Simulation summary

With DFT (PBE), we obtain for orthorhombic perovskite ScYO₃ (remark: doubtful: it includes the strain energy of another functional's geometry) a heat of formation of -3.54 eV per atom.

Calculations on Ni₂Fe₅ in C2/m with DFT (PBE) (remark: doubtful: it includes the strain energy of another functional's geometry) yield a heat of formation of 0.06 eV per atom.

Calculations on Zr₇HfC₈ in C2/m with DFT (PBE) (remark: doubtful: it includes the strain energy of another functional's geometry) yield a heat of formation of -0.93 eV per atom.

With r2SCAN+D3(BJ), we obtain for Sn₃S₂Se₄ in Cm (remark: doubtful: it includes the strain energy of another functional's geometry) a heat of formation of -0.49 eV per atom.